Calculations on HfSe2 (R-3m) (at 2 GPa) with r2SCAN+D3(BJ) (remark: without LO-TO splitting) yield a highest-frequency Γ mode without LO–TO splitting of 226 1/cm.
Calculations on Ga4Al3As7 (R3m, #160) with PET-OMAD-S (machine-learned potential) (remark: without LO-TO splitting) yield a highest-frequency Γ mode without LO–TO splitting of 370 1/cm.
With HSE06 hybrid DFT, we obtain for Ir4Sb4Se3S (R3, #146) (on the lattice of Ir4Bi4Se3S) (remark: without LO-TO splitting) a highest-frequency Γ mode without LO–TO splitting of 319 1/cm.
With EAM (force field), we obtain for AgTaWMo (Cmm2, #35) (remark: without LO-TO splitting) a highest-frequency Γ mode without LO–TO splitting of 212 1/cm.
Calculations on AgAuIn2 (P-3m1) with PET-OMat-S (machine-learned potential) (remark: without LO-TO splitting) yield a highest-frequency Γ mode without LO–TO splitting of 148 1/cm.
Calculations on La2RuTe (R-3m, #166) with r2SCAN meta-GGA (remark: without LO-TO splitting) yield a highest-frequency Γ mode without LO–TO splitting of 145 1/cm.
With GGA-PBEsol, we obtain for gamma-tungstia (+1% uniaxial strain along [010]) (remark: doubtful: the cells may differ in a second way, such as a distortion that only some of them made, so their differences needn't come from the stated change; without LO-TO splitting) a highest-frequency Γ mode without LO–TO splitting of 1064 1/cm.
With r2SCAN meta-GGA, we obtain for D022 niobium trialuminide (-1.6% biaxial strain in the (110) plane) (remark: without LO-TO splitting) a highest-frequency Γ mode without LO–TO splitting of 395 1/cm.
With r2SCAN+D3(BJ)-ATM, we obtain for Rb2TlInO4 (P2/m, #10) (+2% biaxial strain in the (010) plane, other dimensions held) (remark: without LO-TO splitting) a highest-frequency Γ mode without LO–TO splitting of 452 1/cm.
Calculations on FePd2Cu (P4/mmm, #123) (+1.5% uniaxial strain along [001], other dimensions held) with HSE06 hybrid DFT (remark: doubtful: the cells may be in different spin or electronic states, so their differences needn't come from the stated change; without LO-TO splitting) yield a highest-frequency Γ mode without LO–TO splitting of 224 1/cm.
Calculations on HfSn3S4Se4 (P3m1, #156) with rVV10 (remark: without LO-TO splitting) yield a highest-frequency Γ mode without LO–TO splitting of 310 1/cm.
With optPBE-vdW, we obtain for AgHg2BSe4 (I-4, #82) (remark: without LO-TO splitting) a highest-frequency Γ mode without LO–TO splitting of 500 1/cm.
With DFT-LDA, we obtain for IrPtSn4 (P4/mmm) (+1.6% biaxial strain in the (001) plane) (remark: without LO-TO splitting) a highest-frequency Γ mode without LO–TO splitting of 194 1/cm.
Calculations on Ca2Ge3O8 (C2/m, #12) with GGA-PBEsol (remark: without LO-TO splitting) yield a highest-frequency Γ mode without LO–TO splitting of 683 1/cm.
Calculations on Li2GeF6 (P-31m) with r2SCAN meta-GGA (remark: without LO-TO splitting) yield a highest-frequency Γ mode without LO–TO splitting of 619 1/cm.
Calculations on KBeN (Cmce) with GGA-PBEsol (remark: without LO-TO splitting) yield a highest-frequency Γ mode without LO–TO splitting of 894 1/cm.